Simulation summary

amorphous Si3N4 surface with 4.3 NH2 nm⁻² and 4.3 NH nm⁻², reaction N-H* + TiCl4 → N-TiCl3* + HCl at a full inhibitor layer of acetic acid (bound by AcOH + NH2* → C2H3O2* + NH3; 4.3 per nm²), 1.16 nm² cell; HSE06-D3(BJ)//r²SCAN+rVV10 (remark: not checked against measurements; its edge-sharing tetrahedra may be unusually reactive; one patch of a glass that a learned potential made; the slab has a lower form); ETS relative to the separated reactants: 0.22 eV; reaction barrier from the adsorbed state: 1.37 eV; reaction energy from the separated reactants to the adsorbed products: -0.22 eV; overall reaction energy, separated reactants to separated products: -0.13 eV